Calculated properties

interstitial H near the interface of SiO2 on Si(001) (model 2), 7.0 Å into the Si from interface 2, bonded to 2 Si at charge +1, bonded to 1 Si at charge -1; HISS (remark: one site in one model; a metastable level in HSE06; its depth differs with its charge; the same calculation in HSE06 missed its lab check); 0/-1 CTL with respect to the VBM of Si 0.98 eV